Computed values

amorphous InGaZnO4, O atom (bonded to 2 In and 1 Ga; to 2 In, 1 Ga and 1 Zn without the defect; 2.59 Å from the defect) at an O vacancy holding one H (charge -1; as H on metal; the missing O was bonded to 1 In, 2 Ga and 1 Zn; nearest metals Zn at 1.8 Å, Ga at 2.2 Å, Ga at 2.4 Å, In at 2.5 Å and Ga at 2.9 Å); HSE06 on r2SCAN geometries (remark: such values missed their lab check; a learned potential made the glass; it may ionize in a larger cell; metals trap two of the electrons, and in HSE06 such forms are almost never as stable as charge +1; includes a lasting rearrangement of the glass); nuclear quadrupole coupling constant C_Q of ¹⁷O: 6.12 MHz